We ran PBE on a neutral vacant Ir site (Va_Ir) in WTiIr2O8 (Immm) (24-atom simulation cell) and found that its DOS within ~0.4 eV of E_F is 0.368 states/eV per atom. We ran PBE on Al substituting for Ni (Al_Ni) (next to 12 Ni) in Ni7Pt (Fm-3m) (1/28 substitution) and found that its DOS within ~0.4 eV of E_F is 1.474 states/eV per atom, its spin polarisation near the Fermi level is -59.57 %, its total magnetization of the cell is 16.46 μB and its largest local magnetic moment (spin contribution) is 0.756 μB. When Ta substituting for Nb in Hf2Ti2NbN5 (R3m) (1 in 4) is calculated with PBEsol, the DOS within ~0.4 eV of E_F is 0.380 states/eV per atom. We ran LDA on rock-salt HfN (Fm-3m) and found that its DOS within ~0.4 eV of E_F is 0.307 states/eV per atom. We ran WC on neutral Al on the Sc site (Al_Sc) in C15 ScAl2 (24-atom simulation cell) and found that its DOS within ~0.4 eV of E_F is 0.514 states/eV per atom. When In substituting for Si (In_Si) (site 3 of 3) in Pt4GeSi3 (Pm) (16.7% In substitution) is calculated with r2SCAN, the DOS within ~0.4 eV of E_F is 0.231 states/eV per atom. We ran LDA on Sb substituting for Si (Sb_Si) (5-fold site) in LaRhSi3 (I4mm) (1/15 substitution) (remark: doubtful: the average over energy may be far from the value at the Fermi level itself, and can even change the other way) and found that its DOS within ~0.4 eV of E_F is 0.345 states/eV per atom. When C substituting for N (C_N) in HfZrN (Pmn21) (25% C substitution) is calculated with PBEsol, the DOS within ~0.4 eV of E_F is 0.497 states/eV per atom. When VPd3Ni2Si2Ge (Pm) is calculated with PBE, the DOS within ~0.4 eV of E_F is 0.657 states/eV per atom, the spin polarisation near the Fermi level is -1.56 % and the largest local magnetic moment (spin contribution) is 1.003 μB. We ran r²SCAN+rVV10 on a neutral S-on-Sn antisite in HfSnTe3S (Pm) (24-atom cell) (remark: doubtful: the average over energy may be far from the value at the Fermi level itself, and can even change the other way) and found that its DOS within ~0.4 eV of E_F is 0.234 states/eV per atom. When a neutral C vacancy (next to 3 Nb and 3 Ta) in HfTa2Nb2C5 (Cm) (30-atom cell) is calculated with r2SCAN (remark: doubtful: the average over energy may be far from the value at the Fermi level itself, and can even change the other way), the DOS within ~0.4 eV of E_F is 0.283 states/eV per atom. We ran PBEsol on ZrSn3AsTe7 (R-3m) (middle pair) and found that its DOS within ~0.4 eV of E_F is 0.581 states/eV per atom. We ran PBEsol on a neutral Ti vacancy in rock-salt TiN (Fm-3m) (32-atom cell) and found that its DOS within ~0.4 eV of E_F is 0.410 states/eV per atom. We ran PBE+D3(BJ) on Nb substituting for Mo (Nb_Mo) in TaMoS4 (P-6m2) (1/4 substitution) (remark: doubtful) and found that its DOS within ~0.4 eV of E_F is 0.450 states/eV per atom. We ran WC on CaCu5-type LaCu5 and found that its DOS within ~0.4 eV of E_F is 0.624 states/eV per atom. We ran PBE on Pt substituting for Ag (Pt_Ag) in Lu2IrAgBi2 (R3m) (1/4 substitution) and found that its DOS within ~0.4 eV of E_F is 0.177 states/eV per atom. When a neutral vacant C site (Va_C) in Si2CGe (R3m) (28-atom simulation cell) is calculated with LDA, the DOS within ~0.4 eV of E_F is 0.170 states/eV per atom. We ran PBE on TiW2NbO8 (Pmmm) and found that its DOS within ~0.4 eV of E_F is 0.515 states/eV per atom. When Cl substituting for S (next to 3 Nb) in NbWS4 (P-6m2) (1 in 16) is calculated with GFN1-xTB (tight binding), the DOS within ~0.4 eV of E_F is 0.420 states/eV per atom. When GeSi4C (P3m1) is calculated with r2SCAN, the DOS within ~0.4 eV of E_F is 0.079 states/eV per atom. We ran PBE on a neutral vacant Al site (Va_Al) in InAlNSb (P3m1) (36-atom simulation cell) and found that its DOS within ~0.4 eV of E_F is 0.216 states/eV per atom. We ran PBE on a neutral vacant Rh site (Va_Rh) in LiRh (P-6m2) (36-atom simulation cell) (remark: doubtful) and found that its DOS within ~0.4 eV of E_F is 0.678 states/eV per atom. When CrSi2 (chromium disilicide) (I4/mmm) is calculated with PBEsol, the DOS within ~0.4 eV of E_F is 0.176 states/eV per atom. We ran LDA on Cu6SeS5 (P3m1) and found that its DOS within ~0.4 eV of E_F is 0.311 states/eV per atom.